Simulation summary

We ran hybrid DFT (HSE06) on a single gold atom adsorbed on a suspended BiOCl monolayer (remark: the same atoms are lower as another defect; such sites, shapes and spins missed their lab check) and found that its height of the Au atom above the sheet's outer atomic plane (charge +1) is 0.87 Å, its Bader charge of the Au atom (charge +1) is 0.29 e, its net spin moment (charge -1) is 0.0 μB, its distance from the Au atom to its nearest neighbour, Bi (charge -1) is 2.61 Å, its height of the Au atom above the sheet's outer atomic plane (charge -1) is 2.68 Å and its Bader charge of the Au atom (charge -1) is -0.26 e.